Simulation summary

Cd4 S1 Se3 (space group Pm, monoclinic) (+1.6% biaxial strain parallel to (001), zero out-of-plane strain) was studied in Stillinger-Weber (force field), where its energy relative to the unstrained cell equals 5.685 meV/atom and its mean in-plane stress, positive in tension equals 2.043 GPa.